Computed values

| Crystal | System | Method | Remark | Saddle-point energy relative to the isolated reactants [eV] | Activation energy from the adsorbed state [eV] |
|---|---|---|---|---|---|
| unpassivated a-HfO₂ slab without adsorbates | reaction [C6H5N]H* + HfCl4 → [C6H5N]HfCl3* + HCl at a full inhibitor layer of aniline (bound by aniline → C6H6N* + H*; 1.7 per nm²), less one molecule per cell,, 1.19 nm² supercell | rev-vdW-DF2//r2SCAN+rVV10 | not checked against measurements; from a constrained structure, not a true saddle; one patch of a glass that a learned potential made; the reference layer relaxed to a lower form; the true top may be higher | -0.81 | 1.76 |